Calculated properties

According to PET-OMAD-S (machine-learned potential), SnPbSe₂ [P4/mmm, no. 123] (remark: doubtful: the cell and its end members may not have kept one structure) has a mixing energy relative to PbSe and SnSe in the Fm-3m structure of 4.163 meV/atom.